Calculated properties

RPBE on rescaled r²SCAN geometries predicts that cleavage fracture on a (111) plane decorated with Te_Cu substitutional defects in Cu (space group Fm-3m) (4.52 Te per nm² or 1 per 4 primitive cells of the plane, neutral cell, cut between atomic planes 2.06 Å apart) (remark: the same calculation in r2SCAN missed its lab check) has an E_seg per Te atom (bulk → relaxed cleavage surface, negative values weaken cohesion) of -2.29 eV and a relative change in relaxed cleavage energy compared with the pristine crystal of -70.5 %.